Simulation summary

hydroxylated monoclinic HfO2(-111), with 2.3 terminal OH and 2.3 bridging OH per nm², reaction [C6H6N]* + Ru(EtCp)2 → EtCp* + [C6H6N]Ru(EtCp) (Ru(EtCp)2 = bis(ethylcyclopentadienyl)ruthenium) at a full inhibitor layer of aniline (bound by aniline + OH* → C6H6N* + H2O; 4.6 per nm²), less one molecule per cell,, 1.31 nm² cell / r2SCAN+rVV10 (remark: not checked against measurements; from a constrained structure, not a true saddle) / ETS − E(separated reactants): 5.61 eV / barrier height measured from the adsorbed state: 6.42 eV